glassy Ga2O3, O atom (bonded to 3 Ga; 3.58 Å from the defect) at interstitial H (charge -1; as a hydroxyl; nearest metals Ga at 2.5 Å, Ga at 2.6 Å, Ga at 2.9 Å, Ga at 3.2 Å and Ga at 3.2 Å) by HSE06 on r²SCAN geometries (remark: such values missed their lab check; a learned potential made the glass; it may ionize in a larger cell; metals trap two of the electrons) => nuclear quadrupole coupling constant C_Q of ¹⁷O 4.17 MHz
amorphous InGaZnO_x (In/Ga/Zn molar ratio 4/1/1), O atom (bonded to 2 In and 1 Zn; 1.97 Å from the defect) at interstitial H (charge +1; as a hydroxyl; nearest metals Zn at 2.5 Å, In at 2.6 Å, In at 2.6 Å, In at 3.3 Å and Zn at 3.4 Å) by HSE06 on r²SCAN geometries (remark: such values missed their lab check; a learned potential made the glass) => nuclear quadrupole coupling constant C_Q of ¹⁷O 5.54 MHz
amorphous InGaO_x (In/Ga = 1/5), O atom (bonded to 3 Ga; 2.86 Å from the defect) at interstitial H (charge -1; as H on metal; nearest metals Ga at 1.5 Å, Ga at 2.7 Å, Ga at 2.8 Å, Ga at 2.9 Å and Ga at 3.1 Å) by DFT-r2SCAN (remark: such values missed their lab check; a learned potential made the glass; usually not the lowest form at this charge) => nuclear quadrupole coupling constant C_Q of ¹⁷O 5.48 MHz, asymmetry parameter of the nuclear quadrupole interaction 0.43
amorphous InGaZnO_x (In/Ga/Zn molar ratio 1/4/1), O atom (bonded to 1 In and 3 Ga; 2.42 Å from the defect) at interstitial H (charge -1; as a hydroxyl; nearest metals Ga at 2.3 Å, Zn at 2.6 Å, Ga at 2.6 Å, In at 2.8 Å and Zn at 2.9 Å) by LAK on r²SCAN geometries (remark: such values missed their lab check; a learned potential made the glass; metals trap two of the electrons, and in HSE06 such forms are almost never as stable as charge +1; includes a lasting rearrangement of the glass) => nuclear quadrupole coupling constant C_Q of ¹⁷O -2.53 MHz
glassy In2O3, O atom (bonded to 3 In; 3.41 Å from the defect) at an O vacancy (charge +2; the missing O was bonded to 4 In; nearest metals In at 2.2 Å, In at 2.6 Å, In at 2.7 Å, In at 2.8 Å and In at 3.6 Å) by DFT-r2SCAN (remark: such values missed their lab check; a learned potential made the glass; includes a lasting rearrangement of the glass) => nuclear quadrupole coupling constant C_Q of ¹⁷O 5.75 MHz, asymmetry parameter of the nuclear quadrupole interaction 0.15
amorphous Ga-Zn oxide (Ga:Zn = 1:2), O atom (bonded to 2 Ga and 2 Zn; to 1 Ga and 2 Zn without the defect; 3.17 Å from the defect) at an O vacancy (charge 0; the missing O was bonded to 1 Ga and 3 Zn; nearest metals Ga at 1.4 Å, Zn at 2.0 Å, Zn at 2.4 Å, Zn at 2.5 Å and Ga at 3.4 Å) by DFT-r2SCAN (remark: such values missed their lab check; a learned potential made the glass; includes a lasting rearrangement of the glass) => nuclear quadrupole coupling constant C_Q of ¹⁷O 3.41 MHz, asymmetry parameter of the nuclear quadrupole interaction 0.74
amorphous InGaZnO_x (In/Ga/Zn molar ratio 1/2/1), O atom (bonded to 1 In, 1 Ga and 2 Zn; to 1 In, 1 Ga and 1 Zn without the defect; 3.97 Å from the defect) at interstitial H (charge +1; as a hydroxyl; nearest metals Ga at 2.5 Å, Ga at 2.5 Å, Zn at 2.9 Å, In at 3.0 Å and In at 4.0 Å) by DFT-r2SCAN (remark: such values missed their lab check; a learned potential made the glass; includes a lasting rearrangement of the glass) => nuclear quadrupole coupling constant C_Q of ¹⁷O -2.64 MHz, asymmetry parameter of the nuclear quadrupole interaction 0.72
amorphous Ga-Zn oxide (Ga:Zn = 1:1), O atom (bonded to 2 Ga and 1 Zn; 2.92 Å from the defect) at an O vacancy (charge 0; the missing O was bonded to 3 Ga; nearest metals Ga at 1.6 Å, Ga at 1.7 Å, Ga at 2.4 Å, Zn at 3.0 Å and Zn at 3.4 Å) by LAK on r²SCAN geometries (remark: such values missed their lab check; a learned potential made the glass; the sign means little, as η is near 1) => nuclear quadrupole coupling constant C_Q of ¹⁷O -4.89 MHz
amorphous InGaO_x (In/Ga = 1/1), O atom (bonded to 2 In and 1 Ga; 3.31 Å from the defect) at an O vacancy with one H 3.4 Å away (charge -1; as H on metal; the missing O was bonded to 3 In and 1 Ga; the metals nearest to the vacant site are In at 1.5 Å, In at 2.0 Å, Ga at 2.2 Å, In at 3.3 Å and Ga at 3.6 Å) by HSE06 on r²SCAN geometries (remark: such values missed their lab check; a learned potential made the glass; metals trap two of the electrons, and in HSE06 such forms are almost never as stable as charge +1) => nuclear quadrupole coupling constant C_Q of ¹⁷O 5.06 MHz
amorphous GaZnO_x (Ga/Zn = 5/1), O atom (bonded to 2 Ga and 1 Zn at 1.82 to 1.97 Å) (the lower in coupling of 2 such), no defects, quench #4 by r²SCAN with semicore states (remark: such values missed their lab check; a learned potential made the glass) => nuclear quadrupole coupling constant C_Q of ¹⁷O 5.22 MHz
amorphous InGaO_x (In/Ga = 2/1), O atom (bonded to 2 In and 1 Ga; 2.55 Å from the defect) at an O vacancy (charge 0; the missing O was bonded to 2 In and 2 Ga; nearest metals In at 1.7 Å, Ga at 1.7 Å, In at 2.1 Å, Ga at 2.9 Å and Ga at 3.6 Å) by LAK on r²SCAN geometries (remark: such values missed their lab check; a learned potential made the glass; includes a lasting rearrangement of the glass) => nuclear quadrupole coupling constant C_Q of ¹⁷O 5.03 MHz
amorphous InZnO_x (In/Zn = 1/5), O atom (bonded to 1 In and 4 Zn; 2.50 Å from the defect) at an O vacancy holding one H (charge -1; as H on metal; the missing O was bonded to 4 Zn; nearest metals Zn at 1.7 Å, Zn at 1.8 Å, Zn at 1.9 Å, Zn at 2.1 Å and Zn at 3.2 Å) by LAK on r²SCAN geometries (remark: such values missed their lab check; a learned potential made the glass; it may ionize in a larger cell; metals trap two of the electrons, and in HSE06 such forms are almost never as stable as charge +1) => nuclear quadrupole coupling constant C_Q of ¹⁷O -1.79 MHz
a-InGaZnO4 (cooling rate 3 K/ps), O atom (bonded to 1 In, 1 Ga and 2 Zn; 2.50 Å from the defect) at an O vacancy with one H 2.4 Å away (charge -1; as H on metal; the missing O was bonded to 2 Ga and 1 Zn; the metals nearest to the vacant site are Zn at 1.4 Å, Ga at 1.4 Å, Ga at 2.0 Å, Zn at 3.4 Å and Zn at 3.7 Å) by LAK on r²SCAN geometries (remark: such values missed their lab check; a learned potential made the glass; it may ionize in a larger cell; metals trap two of the electrons, and in HSE06 such forms are almost never as stable as charge +1) => nuclear quadrupole coupling constant C_Q of ¹⁷O 1.82 MHz
amorphous GaZnO_x (Ga/Zn = 1/5), O atom (bonded to 1 Ga and 3 Zn; 3.66 Å from the defect) at interstitial H (charge -1; as a hydroxyl; nearest metals Zn at 2.5 Å, Zn at 2.5 Å, Zn at 2.6 Å, Zn at 2.6 Å and Zn at 2.9 Å) by DFT-r2SCAN (remark: such values missed their lab check; a learned potential made the glass; it may ionize in a larger cell; metals trap two of the electrons, and in HSE06 such forms are almost never as stable as charge +1; includes a lasting rearrangement of the glass) => nuclear quadrupole coupling constant C_Q of ¹⁷O -2.44 MHz, asymmetry parameter of the nuclear quadrupole interaction 0.56
amorphous InGaZnO_x (In/Ga/Zn molar ratio 3/2/1), O atom (bonded to 2 In and 1 Ga; 2.39 Å from the defect) at interstitial H (charge -1; as H on metal; nearest metals In at 1.8 Å, Ga at 1.9 Å, Ga at 2.3 Å, In at 2.6 Å and Ga at 3.7 Å) by HSE06 on r²SCAN geometries (remark: such values missed their lab check; a learned potential made the glass; usually not the lowest form at this charge; includes a lasting rearrangement of the glass) => nuclear quadrupole coupling constant C_Q of ¹⁷O 4.47 MHz
amorphous InGaZnO_x (In/Ga/Zn molar ratio 1/3/2), O atom (bonded to 1 In and 2 Ga; 2.91 Å from the defect) at an O vacancy with one H 3.9 Å away (charge -1; as H on metal; the missing O was bonded to 1 Ga and 3 Zn; the metals nearest to the vacant site are Ga at 1.6 Å, Zn at 1.6 Å, Ga at 2.0 Å, Ga at 3.2 Å and Ga at 3.3 Å) by HSE06 on r²SCAN geometries (remark: such values missed their lab check; a learned potential made the glass; it may ionize in a larger cell; metals trap two of the electrons, and in HSE06 such forms are almost never as stable as charge +1; the sign means little, as η is near 1) => nuclear quadrupole coupling constant C_Q of ¹⁷O 4.65 MHz
amorphous InZnO_x (In/Zn = 5/1), O atom (of a hydroxyl; neighbours Zn at 2.01 Å (which has 4 O), In at 2.08 Å (5 O), Zn at 2.30 Å (5 O); H at 1.000 Å; 1.0 Å from the defect) at interstitial H (charge -1; as a hydroxyl; nearest metals Zn at 2.5 Å, Zn at 2.6 Å, In at 2.7 Å, In at 2.7 Å and In at 2.8 Å) by HSE06 on r²SCAN geometries (remark: such values missed their lab check; a learned potential made the glass; it may ionize in a larger cell; metals trap two of the electrons, and in HSE06 such forms are almost never as stable as charge +1) => nuclear quadrupole coupling constant C_Q of ¹⁷O -4.43 MHz, asymmetry parameter of the nuclear quadrupole interaction 0.74
amorphous InGaZnO_x (In/Ga/Zn molar ratio 5/1/6), O atom (bonded to 3 In and 1 Zn; 3.45 Å from the defect) at interstitial H (charge +1; as a hydroxyl; nearest metals In at 2.6 Å, Zn at 2.7 Å, In at 2.8 Å, In at 2.8 Å and Ga at 2.9 Å) by DFT-r2SCAN (remark: such values missed their lab check; a learned potential made the glass) => nuclear quadrupole coupling constant C_Q of ¹⁷O 1.70 MHz, asymmetry parameter of the nuclear quadrupole interaction 0.88
amorphous InGaZnO_x (In/Ga/Zn molar ratio 1/1/4), O atom (bonded to 1 In and 3 Zn at 1.95 to 2.29 Å), no defects, quench #5 by LAK on r²SCAN geometries (remark: such values missed their lab check; a learned potential made the glass) => nuclear quadrupole coupling constant C_Q of ¹⁷O -2.62 MHz
amorphous InGaZnO_x (In/Ga/Zn molar ratio 2/1/3), O atom (bonded to 3 In and 1 Ga; 3.41 Å from the defect) at an O vacancy (charge +2; the missing O was bonded to 2 In and 1 Zn; nearest metals Zn at 2.4 Å, Zn at 2.6 Å, In at 2.7 Å, In at 3.0 Å and In at 3.1 Å) by LAK on r²SCAN geometries (remark: such values missed their lab check; a learned potential made the glass) => nuclear quadrupole coupling constant C_Q of ¹⁷O 2.00 MHz
amorphous InGaZnO_x (In/Ga/Zn molar ratio 3/1/1), O atom (of a hydroxyl; neighbours Zn at 2.10 Å (which has 3 O), In at 2.30 Å (6 O), In at 2.36 Å (6 O); H at 0.981 Å; 0.98 Å from the defect) at interstitial H (charge -1; as a hydroxyl; nearest metals In at 2.6 Å, Zn at 2.8 Å, In at 2.8 Å, In at 2.9 Å and In at 3.0 Å) by DFT-r2SCAN (remark: such values missed their lab check; a learned potential made the glass; it may ionize in a larger cell; metals trap two of the electrons, and in HSE06 such forms are almost never as stable as charge +1; includes a lasting rearrangement of the glass) => nuclear quadrupole coupling constant C_Q of ¹⁷O -5.69 MHz, asymmetry parameter of the nuclear quadrupole interaction 0.29
amorphous InGaZnO_x (In/Ga/Zn molar ratio 5/1/3), O atom (of a hydroxyl; neighbours Zn at 2.09 Å (which has 5 O), In at 2.13 Å (5 O), In at 2.49 Å (5 O); H at 1.002 Å; 1.0 Å from the defect) at interstitial H (charge -1; as a hydroxyl; nearest metals Zn at 2.3 Å, Zn at 2.4 Å, In at 2.5 Å, Zn at 2.7 Å and Ga at 2.8 Å) by DFT-r2SCAN (remark: such values missed their lab check; a learned potential made the glass; the structure isn't a minimum in HSE06; it may ionize in a larger cell; metals trap two of the electrons, and in HSE06 such forms are almost never as stable as charge +1; includes a lasting rearrangement of the glass; the sign means little, as η is near 1) => nuclear quadrupole coupling constant C_Q of ¹⁷O 3.76 MHz, asymmetry parameter of the nuclear quadrupole interaction 0.97
amorphous InGaO_x (In/Ga = 1/2), O atom (bonded to 3 Ga at 1.85 to 1.91 Å), no defects, quench #4 by LAK on r²SCAN geometries (remark: such values missed their lab check; a learned potential made the glass) => nuclear quadrupole coupling constant C_Q of ¹⁷O 4.97 MHz
amorphous InGaZnO_x (In/Ga/Zn molar ratio 4/2/3), O atom (bonded to 3 In; 3.57 Å from the defect) at an O vacancy with one H 3.5 Å away (charge -1; as H on metal; the missing O was bonded to 3 In and 1 Zn; the metals nearest to the vacant site are In at 1.9 Å, In at 2.2 Å, In at 2.2 Å, In at 2.4 Å and Zn at 2.9 Å) by HSE06 on r²SCAN geometries (remark: such values missed their lab check; a learned potential made the glass; it may ionize in a larger cell; metals trap two of the electrons, and in HSE06 such forms are almost never as stable as charge +1) => nuclear quadrupole coupling constant C_Q of ¹⁷O 3.55 MHz